First-principles data

When LaZn3As3 [P63/mmc] is calculated with r2SCAN meta-GGA, the magnetization M is 0.00 μ_B/atom.
We ran r2SCAN meta-GGA on PdF4 [I4/mmm] and found that its magnetization M is 0.18 μ_B/atom.